Computed values

| Crystal | Space group | Theory | Remark | Result | experimental value |
|---|---|---|---|---|---|
| hexagonal GST225 | P-3m1 | HSE06 | - | calculated minimum vertical gap between the valence and conduction bands 0.66 eV | optical gap = 0.5 eV (hexagonal) |
| Fe2Hf5O13 | P2/m | PBE | - | calculated density 7.38 g/cm³; cohesive energy of the solid 7.01 eV atom⁻¹ | - |
| Rb3BO3 | P-62m | rev-vdW-DF2 | - | volume per atom 55.0 Å³/atom | - |
| Lu1 P1 S2 Zn2 | P63mc | HSE06 | - | calculated Eg 1.93 eV | - |
| La2 Mn1 O6 Pd1 | P21/c | r2SCAN | - | volume per atom 12.5 Å³/atom | - |
| Al1 Ca1 Cs1 F6 | F-43m | r2SCAN | - | calculated density 3.64 g/cm³; decomposition energy (negative if stable) 78 meV/atom; cohesive energy of the solid 5.07 eV atom⁻¹ | - |
| ordered Cs0.5K0.5CdF3 | P4/mmm | HSE06 | - | E_form -2.55 eV atom⁻¹ | - |
| F6 Ni1 Pd1 Tl2 | P4/mmm | r²SCAN+U | - | volume per atom 14.8 Å³/atom | - |
| antiperovskite Mn3HgN | Pm-3m | r²SCAN, by a search for non-collinear orders | - | net moment μ_net with unconstrained spin directions 3.75 μB per formula unit | - |
| Co2 O6 Rb1 Te1 | R3 | r²SCAN+rVV10 | the magnetic order is undecided | largest atom-resolved magnetic moment 2.77 μ_B; saturation magnetisation μ_0M_s 0.00 T; energy advantage of parallel spin alignment over the best alternative arrangement 0.0 meV per magnetic atom | - |
| chalcopyrite TlCuTe2 | - | r2SCAN | - | calculated density 6.90 g/cm³; decomposition energy (negative if stable) 18 meV/atom; cohesive energy of the solid 2.81 eV atom⁻¹; DOS(EF) 0.053 per eV per atom | - |
| Cs2KCrCl6 | Fm-3m | r²SCAN+U+rVV10 | - | E_form -2.00 eV atom⁻¹ | - |
| La2 Na1 P1 S2 | P-3m1 | r2SCAN | - | calculated density 4.15 g/cm³; decomposition energy (negative if stable) 3 meV/atom; cohesive energy of the solid 5.06 eV atom⁻¹ | - |
| ordered ZrI1.25Br0.75 | Pm | HSEsol | - | E_form -1.23 eV atom⁻¹ | - |
| lithium metagallate (LiGaO2) | Pmc21 | r2SCAN | - | calculated density 4.25 g/cm³; cohesive energy of the solid 4.73 eV atom⁻¹ | LiGaO2 (orthorhombic, class 2mm, Pna21): density = 4.19 g/cm³ |
| tetragonal Mn2NiGa | I-4m2 | r²SCAN+rVV10 | - | calculated density 7.88 g/cm³; cohesive energy of the solid 4.00 eV atom⁻¹; DOS(EF) 0.47 per eV per atom | - |
| Ba2 Cu4 La2 O9 | P4mm | r2SCAN | - | calculated Eg 0.00 eV | - |
| Ag4 Hg1 O4 Pb1 | C2 | HSE06 | - | calculated minimum vertical gap between the valence and conduction bands 1.86 eV | - |
| K5CuSb2 | R-3m | PBE | - | calculated density 2.82 g/cm³; decomposition energy (negative if stable) -1 meV/atom; cohesive energy of the solid 2.03 eV atom⁻¹ | - |
| NaAgCu2Se2 | P4/nmm | r2SCAN | - | volume per atom 18.0 Å³/atom | - |
| Cl6 Mo1 V1 | F222 | a test of r²SCAN+U+rVV10's magnetic order (no splitting calculated) | - | HSE06 mean altermagnetic band splitting 0.000 eV | - |
| F6 Fe1 Mn1 | P21/c | PBE | - | calculated density 3.47 g/cm³; decomposition energy (negative if stable) 27 meV/atom; cohesive energy of the solid 4.27 eV atom⁻¹; DOS(EF) 0.30 per eV per atom | - |
| barium fluorozirconate (BaZrF6) | Fm-3m | HSE06 | - | E_form -4.03 eV atom⁻¹ | - |
| LiMg3Mn2Te6 | P1 | r2SCAN | - | volume per atom 33.7 Å³/atom | - |